- shorted capacitor of polar (Pca21) ZrO2 (001) on Ti-ended TiN(111) and under Mo(110), 8 cation planes thick, rock-salt TiN and bcc Mo strained to fit the film, abrupt single-domain model, polarization counted from cubic fluorite, polarized toward the top interface: r2SCAN+rVV10 (remark: not checked against measurements) out-of-plane electric field in the film (negative when opposite to the polarization) 3.5 MV/cm
- shorted metal/ferroelectric/metal capacitor with a tetragonal PbTiO3 (001) film (space group P4mm) between a SrO-ended SrRuO3(001) bottom contact and a Pt(001) top contact, film 17 cation planes thick, TiO2-terminated, cubic perovskite SrRuO3 and fcc Pt both strained to fit the film, abrupt interfaces and a single domain, polarized downward: TASK on r2SCAN+rVV10 geometries (remark: not checked against measurements; carriers spilled into the film in r2SCAN+rVV10, so barriers and fields reflect a pinned band edge, not the interface) out-of-plane electric field in the film (negative when opposite to the polarization) -4.0 MV/cm
- shorted metal-ferroelectric-metal structure of Pca2_1 Hf0.5Zr0.5O2(001) with W(110) as top and bottom electrodes, 8 cation planes thick, ordered alloy, bcc W strained to fit the film, abrupt single-domain model, polarization counted from cubic fluorite, with 1/2 O removed for each outermost cation at its top interface, polarized toward the top interface: r2SCAN+rVV10 (remark: not checked against measurements) out-of-plane electric field in the film (negative when opposite to the polarization) -1.8 MV/cm
- a shorted capacitor of polar (Pca21) Hf0.5Zr0.5O2 (111) between Rh(111) electrodes, 6 cation planes thick, ordered alloy, fcc Rh strained to fit the film, abrupt single-domain model, polarization counted from cubic fluorite, with 1/2 O removed for each outermost cation at its top interface, polarized away from the top interface: LDA on r2SCAN+rVV10 geometries (remark: not checked against measurements) out-of-plane electric field in the film (negative when opposite to the polarization) 2.2 MV/cm
- Pt(111)/Pca2_1-Hf0.5Zr0.5O2(111)/Pt(111) junction in short circuit, 6 cation planes thick, ordered alloy, fcc Pt strained to fit the film, abrupt single-domain model, polarization counted from cubic fluorite, with La in place of all the outermost cations and 1/2 O removed for each outermost cation at its top interface, polarized away from the top interface: PBEsol on r2SCAN+rVV10 geometries (remark: not checked against measurements) out-of-plane electric field in the film (negative when opposite to the polarization) -6.5 MV/cm
- MoN(0001)/w-GaN(0001)/MoN(0001) junction in short circuit with Mo termination of both electrodes, 8 cation planes thick, NiAs-type MoN strained to fit the film, single domain: PBEsol in Quantum ESPRESSO on r2SCAN+rVV10 geometries (remark: not checked against measurements; an interface reacted; a band edge is near the Fermi level in r2SCAN+rVV10, so carriers may spill into the film) out-of-plane electric field in the film (negative when opposite to the polarization) 3.0 MV/cm
- T-phase (P4mm) BaTiO3 (001) layer between two grounded Fe (001) contacts, 16 cation planes thick, ending in TiO2 below and BaO above, bcc Fe strained to fit the film, abrupt single-domain model, polarized away from the top interface: LDA on r2SCAN+rVV10 geometries (remark: not checked against measurements; carriers spilled into the film in r2SCAN+rVV10, so barriers and fields reflect a pinned band edge, not the interface) out-of-plane electric field in the film (negative when opposite to the polarization) 0.0 MV/cm
- a shorted capacitor of polar (Pca21) ZrO2 (001) between Ti-ended TiN(111) electrodes, 8 cation planes thick, rock-salt TiN strained to fit the film, abrupt single-domain model, polarization counted from cubic fluorite, with 1 O removed for each outermost cation at its top interface, polarized toward the top interface: PBEsol on r2SCAN+rVV10 geometries (remark: not checked against measurements; a band edge is near the Fermi level in r2SCAN+rVV10, so carriers may spill into the film; the film became distorted at an interface) out-of-plane electric field in the film (negative when opposite to the polarization) -3.2 MV/cm
- a shorted capacitor of polar (Pca21) Hf0.5Zr0.5O2 (001) between RuAl(110) electrodes, 10 cation planes thick, ordered alloy, CsCl-type RuAl strained to fit the film, abrupt single-domain model, polarization counted from cubic fluorite: r2SCAN+rVV10 (remark: not checked against measurements) out-of-plane electric field in the film (negative when opposite to the polarization) 0.2 MV/cm
- Pt(111)/w-AlN(0001)/Pt(111) capacitor in short circuit, 8 cation planes thick, fcc Pt strained to fit the film, abrupt single-domain model, with 2/3 N added for each outermost cation at its top interface, polarized away from the top interface: TASK on r2SCAN+rVV10 geometries (remark: not checked against measurements; an electrode reconstructed) out-of-plane electric field in the film (negative when opposite to the polarization) -1.5 MV/cm
- Mo(110)/w-Al0.67Sc0.33N(0001)/Mo(110) capacitor in short circuit, 8 cation planes thick, ordered alloy with zigzag chains of the rarer cation, bcc Mo strained to fit the film, single domain, with Mg in place of all the outermost cations at its top interface, polarized toward the top interface: PBEsol on r2SCAN+rVV10 geometries (remark: not checked against measurements; an interface reacted) out-of-plane electric field in the film (negative when opposite to the polarization) 1.1 MV/cm
- a shorted capacitor of polar (Pca21) Hf0.5Zr0.5O2 (001) between Ti-ended TiN(111) electrodes, 8 cation planes thick, ordered alloy, rock-salt TiN strained to fit the film, abrupt single-domain model, polarization counted from cubic fluorite, with W in place of the metal of the electrode's first plane at its top interface, polarized away from the top interface: TASK on r2SCAN+rVV10 geometries (remark: not checked against measurements; the film became distorted at an interface) out-of-plane electric field in the film (negative when opposite to the polarization) -6.3 MV/cm
- shorted metal-ferroelectric-metal structure of Pca2_1 Hf0.5Zr0.5O2(001) with Mo(110) as top and bottom electrodes, 8 cation planes thick, ordered alloy, bcc Mo strained to fit the film, abrupt single-domain model, polarization counted from cubic fluorite, with 1/2 O removed and 1/2 F added for each outermost cation at its top interface, polarized away from the top interface: LDA on r2SCAN+rVV10 geometries (remark: not checked against measurements) out-of-plane electric field in the film (negative when opposite to the polarization) 0.2 MV/cm
- metal–ferroelectric–metal stack (P4mm PbZr0.5Ti0.5O3 (001) film, RhAl (001) electrodes with Rh termination, short-circuited), 17 cation planes thick, ending in (Zr,Ti)O2, ordered alloy, CsCl-type RhAl strained to fit the film, abrupt single-domain model: RPBE on r2SCAN+rVV10 geometries (remark: not checked against measurements; the electrode is strained by up to 5.2%; carriers spilled into the film in r2SCAN+rVV10, so barriers and fields reflect a pinned band edge, not the interface) out-of-plane electric field in the film (negative when opposite to the polarization) -4.0 MV/cm
- a shorted capacitor of wurtzite Al0.67Sc0.33N (0001) on Pt(111) and under Pd(111), 8 cation planes thick, ordered alloy with zigzag chains of the rarer cation, fcc Pt and fcc Pd strained to fit the film, abrupt single-domain model, polarized toward the top interface: RPBE on r2SCAN+rVV10 geometries (remark: not checked against measurements) out-of-plane electric field in the film (negative when opposite to the polarization) 0.0 MV/cm